Simulation summary

## TaPtAs$_{2}$Br$_{2}$ (space group Pm, monoclinic), +0.5% uniaxial strain along [010]
PBE+D3(BJ) results
electronic density of states near the Fermi level (within about 0.2 eV): 0.372 states/eV per atom

## TiMoC$_{2}$ (space group R$\bar{3}$m, rhombohedral)
RPBE results
remark: doubtful: it includes the strain energy of another functional's geometry
heat of formation: -0.47 eV/atom

## In3PAs2 (space group Pmm2), -1% biaxial strain in the (001) plane
DFT (r2SCAN) results
strain energy: 1.467 meV atom⁻¹
half-trace of the in-plane stress tensor (compression negative): -0.863 GPa

## NaBa$_{3}$BiO$_{6}$ (space group R$\bar{3}$c, rhombohedral), -1% uniaxial strain along [1-100]
DFT-LDA results
strain energy: 0.650 meV atom⁻¹
uniaxial tensile stress (negative in compression): -1.132 GPa

## SbB$_{2}$N$_{3}$ (space group P6$_{3}$/mcm, hexagonal)
DFT-LDA results
remark: doubtful: it includes the strain energy of another functional's geometry
heat of formation: -0.57 eV/atom

## full-Heusler NbFe2Al (space group Fm-3m), +1.5% biaxial strain in the (001) plane, other dimensions held
DFT (PBEsol) results
strain energy: 8.647 meV atom⁻¹
half-trace of the in-plane stress tensor (compression negative): 7.683 GPa

## MgGeSSe (space group R3m, rhombohedral)
DFT (PBE) results
heat of formation: -0.73 eV/atom

## PtTe$_{2}$, 2D sheet
DFT (PBE) results
EA: 4.04 eV

## Co$_{2}$CuAl$_{2}$ (space group R$\bar{3}$m, rhombohedral), -3.6% biaxial strain in the (0001) plane
DFT (PBE) results
remark: doubtful
minimum first-shell coordination distance d$_{min}$ of Co: 2.467 Å
perpendicular strain ε$_{⊥}$ along the (0001) normal: 2.464 %

## InGa3N4 (space group Pm)
DFT (PBE) results
average volume per atom: 12.8 Å³ per atom

## ordered MgTe$_{0.75}$Se$_{0.25}$ (space group P$\bar{4}$3m, cubic)
DFT (r2SCAN) results
theoretical E$_{g}$ (direct): 2.687 eV

## GaAl$_{2}$F$_{9}$ (space group P4/mmm, tetragonal), -1.5% uniaxial strain along [110], other dimensions held
DFT (PBEsol) results
uniaxial tensile stress (negative in compression): -3.489 GPa

## Al$_{5}$B$_{2}$As$_{7}$ (space group R3m, rhombohedral)
DFT (r2SCAN) results
crystal density: 3.970 g/cm^3
mean nearest-neighbour distance: 2.295 Å
lattice constant a: 3.845 Å
unit-cell parameter c: 66.73 Å
average first-shell bond length around the As site: 2.358 Å

## CaCoNiBi$_{2}$ (space group I$\bar{4}$m2, tetragonal)
MACE-MPA-0 (machine-learned potential) results
remark: doubtful: it relaxed to a cell whose proportions differ from the given one's by over 8%
lowest zone-center optical phonon frequency (negative if imaginary): -28.76 1/cm

## ordered AlP$_{0.5}$As$_{0.5}$ (space group P3m1, trigonal), -3% biaxial strain in the (11-20) plane
DFT (PBEsol) results
lowest zone-center optical phonon frequency (negative if imaginary): 42.98 1/cm
average electronic part of the relative permittivity: 8.977
long-wavelength index of refraction (isotropic average): 2.996

## W$_{3}$S$_{5}$Se, 2D sheet
TPSS results
theoretical E$_{g}$ (direct): 1.932 eV

## γ-InSe, +2.25% uniaxial strain along [11-20]
PBE+D3(BJ) results
mean lateral strain ε$_{lat}$: -0.654 %

## HfRu$_{2}$IrO$_{8}$ (space group Pmmm, orthorhombic), +4.5% biaxial strain in the (100) plane, other dimensions held
DFT (PBE) results
mean nearest-neighbour distance: 2.051 Å
minimum first-shell coordination distance d$_{min}$ of Ir: 2.058 Å
first-shell Ir bond distance (max.): 2.064 Å

## ordered W$_{0.25}$Mo$_{0.75}$ (space group C2/m, monoclinic)
DFT (r2SCAN) results
minimum first-shell coordination distance d$_{min}$ of Mo: 2.733 Å
first-shell Mo bond distance (max.): 2.741 Å

## CoNi$_{2}$Cu (space group P$\bar{6}$m2, hexagonal)
DFT (PBE) results
crystal density: 8.932 g/cm^3
mean nearest-neighbour distance: 2.476 Å
lattice constant a: 2.502 Å
unit-cell parameter c: 8.223 Å
average nearest-neighbor distance at the 12-coordinate Co site: 2.485 Å

## AuAgGa$_{4}$ (space group Pmn2$_{1}$, orthorhombic), +1.6% biaxial strain in the (010) plane, other dimensions held
DFT (PBEsol) results
theoretical energy gap: 0.00 eV

## ordered Si$_{0.5}$Ge$_{0.5}$ (space group P6$_{3}$mc, hexagonal), started as P63mc
DFT (PBE) results
heat of formation: 0.04 eV/atom

## TiTaO$_{4}$ (space group Cmmm, orthorhombic), at 5 GPa
DFT (PBEsol) results
first-shell O bond distance (max.): 2.015 Å
volume change: -2.098 %

## ordered Hg$_{0.5}$Zn$_{0.5}$Te (space group P3m1, trigonal), -0.75% biaxial strain in the (0001) plane
DFT-LDA results
average volume per atom: 30.5 Å³ per atom